Simulation summary

crystal	system	method	remark	result
NH3 adsorbed on a free monolayer of MoS2	coverage 0.72 per nm², intact	RPBE-D3//r2SCAN+rVV10	not checked against measurements	ΔE_ads (negative means binding) -0.15 eV
SiH(NMe2)3 adsorbed on bare α-quartz SiO2(0001), closed by siloxane bridges	coverage 0.70 per nm², intact	r2SCAN+rVV10	not checked against measurements	ΔE_ads (negative means binding) -0.54 eV
atomic H adsorbed on amorphous Si3N4 with 4.3 F and 4.3 NH per nm²	0.86 adsorbates per nm²	RPBE-D3//r2SCAN+rVV10	not checked against measurements; one small patch, and a learned potential made the glass; the surface is metastable, as it has a lower form	ΔE_ads (negative means binding) -0.75 eV; E_ads (vs. ½ H2) 1.54 eV
tricarbonyl(2,3-dimethylbutadiene)ruthenium adsorbed on hydroxylated monoclinic HfO2(-111), with 2.3 terminal OH and 2.3 bridging OH per nm²	coverage 0.76 × 10¹⁴ cm⁻², molecular state	RPBE-D3//r2SCAN+rVV10	not checked against measurements	ΔE_ads (negative means binding) -0.69 eV
HfCl4 adsorbed on Ge(100)-(2×1), with one SH and one H on each dimer, and every SH on the same side of the row	coverage 0.78 per nm², intact	ωB97M-V//r2SCAN+rVV10	not checked against measurements	ΔE_ads (negative means binding) -1.03 eV
AlCl3 on the rutile SnO2(110) facet, hydroxylated with 4.7 terminal and 4.7 bridging OH per nm²	coverage 0.78 × 10¹⁴ cm⁻², molecular state	rev-vdW-DF2//r2SCAN+rVV10	not checked against measurements; depends on the slab's thickness; counts from the monomer, though the vapour can be largely dimers; a bond of the surface opens	ΔE_ads (negative means binding) -1.93 eV
O3 adsorbed on 4H-SiC(0001), with one H on each top Si atom	coverage 1.02 per nm², intact	HSE06-D3//r2SCAN+rVV10	not checked against measurements; at best metastable, as a reacted form is lower in r2SCAN+rVV10	ΔE_ads (negative means binding) -0.14 eV
BH2OC(CH3)(CHC(CH3)(O)) adsorbed on Mo(321)	-	RPBE//rev-vdW-DF2	the same calculation in rev-vdW-DF2 missed its lab check	binding energy to the surface (negative if bound) -1.84 eV; formation energy referenced to gas-phase BH3, H2O, CH4 and H2 2.81 eV
atomic N adsorbed on Ru(0001), with a quarter layer of O in hcp hollows (2×2)	0.99 adsorbates per nm²	r2SCAN+rVV10	not checked against measurements	ΔE_ads (negative means binding) -5.31 eV; E_ads (vs. ½ N2) -0.52 eV
MgCp2 adsorbed on hydroxylated α-Al2O3(0001), with 15.3 bridging OH per nm²	coverage 0.73 × 10¹⁴ cm⁻², molecular state	HSE06-D3//r2SCAN+rVV10	not checked against measurements; partly dissociated, with a bond stretched by over 18%	ΔE_ads (negative means binding) -1.03 eV
atomic I adsorbed on Si-terminated Mo3Si(110) precovered with 8.9 Si per nm²	cell cross-section 1.35 nm^2	optB88-vdW//rev-vdW-DF2	the same calculation in rev-vdW-DF2 missed its lab check on clean surfaces	binding energy to the surface (negative if bound) -2.50 eV; ΔE_ads relative to the clean surface (positive = weaker adsorption) 0.05 eV
Al(C2H5)3 adsorbed on Al-terminated RuAl(100) precovered with 14.9 Al per nm²	1.07 nm² cell	r2SCAN+rVV10//rev-vdW-DF2	the same calculation in rev-vdW-DF2 missed its lab check on clean surfaces; an adsorbed state may be short-lived; the layer is metastable	binding energy to the surface (negative if bound) -1.44 eV; ΔE_ads relative to the clean surface (positive = weaker adsorption) 0.45 eV
NH3 on clean Rh(111)	coverage 1.01 × 10¹⁴ cm⁻², molecular state	RPBE	the same calculation in r2SCAN+rVV10 missed its lab check	ΔE_ads (negative means binding) -0.62 eV
H2 adsorbed on Si(100)-(2×1), with one Cl on each dimer atom	coverage 0.85 per nm², intact	HSE06-D3//r2SCAN+rVV10	not checked against measurements	ΔE_ads (negative means binding) -0.06 eV
pyridine adsorbed on hydroxylated bixbyite Y2O3(111), with 3.1 bridging OH per nm²	coverage 0.52 × 10¹⁴ cm⁻², molecular state	r2SCAN+rVV10	not checked against measurements	ΔE_ads (negative means binding) -1.10 eV
GeCl4 on the hydroxylated (-111) facet of monoclinic-phase ZrO2 bearing 4.5 bridging OH nm⁻²	coverage 0.75 × 10¹⁴ cm⁻², molecular state	rev-vdW-DF2//r2SCAN+rVV10	not checked against measurements; a bond of the surface opens	ΔE_ads (negative means binding) -1.60 eV